First-principles data

| compound | system | method | remark | isotropic ²⁷Al hyperfine coupling a [MHz] | axial ²⁷Al hyperfine coupling b (A∥ = a + 2b) [MHz] |
|---|---|---|---|---|---|
| α-Al2O3 | P-for-Al substitution, charge -1, spin 1/2, about C3 symmetry, nucleus: Al with 6 O at 1.85 to 1.99 Å, 4.62 Å from the atom with the most spin, mean of 3 alike | hybrid DFT (HSE06) | the isotropic part lacks core polarization | 2.16 | 0.36 |